Computed values

Within DD-PBE0, GaAlPAs (P3m1) (-1.5% biaxial strain in the (0001) plane) is found to have a calculated E_gap of 1.60 eV.